First-principles data

At the GGA-PBEsol level, the (100) facet of BaAuZnGa₂ in I4̄m2 (6.9 Å slab) shows a surface energy of 0.8 J/m2.

At the HSE level, Bi(As) in BaZrAs₂O₈ in P3̄ (1/6 substitution) (remark: doubtful) shows a theoretical widest gap near the Fermi level of 3.615 eV.

According to r²SCAN, Hf(La) in ordered Mg₀.₅Zn₀.₅La in P4/mmm (1/16 substitution) has a density of states within about 0.4 eV of the Fermi level of 0.887 states/eV per atom.

At the PET-OMat-S (machine-learned potential) level, Co₂Pt₅Ni₃ in C2/m (remark: without LO-TO splitting) shows a highest zone-center phonon frequency of 230 cm-1.

At the r²SCAN level, the (111) facet of Rh₃Sn in Pm3̄m (11.3 Å slab) shows a work function of 4.7 eV.

According to mBEEF, the (010) facet of Rb₂CaZn₂S₄ in C2/m (7.9 Å slab) has a theoretical band gap of 2.1 eV.

At the r²SCAN+rVV10 level, the (100) facet of alpha-cristobalite GeO₂ (12.5 Å slab) shows a theoretical smallest direct gap of 4.009 eV. Experiment gives bulk GeO2 (rutile, P42/mnm) a band gap of 4.6 eV.

According to r²SCAN, Co₅Ni₃ in I4̄m2 has a density of states within about 0.4 eV of the Fermi level of 0.844 states/eV per atom, a spin polarisation near the Fermi level of -69.45 % and a largest spin moment on one atom of 1.990 μB.